DFT results

O vacancy with 2 neighboring O replaced by 2 N, near the a-Al2O3/a-In3GaZn2O8 interface, 0.4 Å from interface 1 on the amorphous In3GaZn2O8 side by TASK (remark: one site in one model; a metastable level in HSE06; the glass itself may hold the carrier; includes a wider rearrangement of the stack; a broken-symmetry spin state; the same calculation in HSE06 missed its lab check) -> defect level (+2/+1) above EV of a-In3GaZn2O8 0.36 eV